First-principles data

With r²SCAN, we obtain for amorphous GaZnO_x (Ga/Zn = 1/5) (defect-free) (remark: such values missed their lab check; a learned potential made the glass) a maximum mean magnitude of the ⁶⁷Zn nuclear quadrupole coupling constant C_Q over 7 quenched samples of 23.2 MHz, a 1σ configurational spread of the mean ⁶⁷Zn quadrupole coupling magnitude C_Q among 7 quenched configurations of 0.7 MHz, a mean size of the quadrupole coupling C_Q of ⁷¹Ga, mean over 7 quenched samples of 15.3 MHz, a gallium-71 mean absolute C_Q (min of 7 quenched samples) of 13.6 MHz, a gallium-71 mean absolute C_Q (max of 7 quenched samples) of 17.9 MHz and a 1σ inter-sample scatter of the mean ⁷¹Ga NQCC magnitude, C_Q, over 7 quenched models of 1.7 MHz. With r²SCAN, we obtain for non-crystalline In–Ga–Zn oxide with [In]:[Ga]:[Zn] = 1:3:6 (defect-free) (remark: such values missed their lab check; a learned potential made the glass) a maximum mean magnitude of the ⁶⁷Zn nuclear quadrupole coupling constant C_Q over 8 quenched samples of 24.6 MHz, a 1σ configurational spread of the mean ⁶⁷Zn quadrupole coupling magnitude C_Q among 8 quenched configurations of 1.4 MHz, a mean size of the quadrupole coupling C_Q of ⁷¹Ga, mean over 8 quenched samples of 16.1 MHz, a gallium-71 mean absolute C_Q (min of 8 quenched samples) of 14.1 MHz, a gallium-71 mean absolute C_Q (max of 8 quenched samples) of 19.0 MHz and a 1σ inter-sample scatter of the mean ⁷¹Ga NQCC magnitude, C_Q, over 8 quenched models of 2.0 MHz. Calculations on the 12 Zn atoms in amorphous Ga-Zn oxide (Ga:Zn = 5:1) (defect-free, quenched sample 5) with HSE06 on r2SCAN geometries (remark: such values missed their lab check; a learned potential made the glass) yield a ⁶⁷Zn C_Q magnitude averaged over all sites of 18.4 MHz and a mean absolute ⁶⁷Zn C_Q of the 10 ZnO4 sites of 18.7 MHz. With r²SCAN, we obtain for the 48 Zn atoms in amorphous Ga-Zn oxide (Ga:Zn = 1:2) (defect-free, quenched sample 7) (remark: such values missed their lab check; a learned potential made the glass) a ⁶⁷Zn C_Q magnitude averaged over all sites of 23.8 MHz and a mean absolute ⁶⁷Zn C_Q of the 45 ZnO4 sites of 22.8 MHz.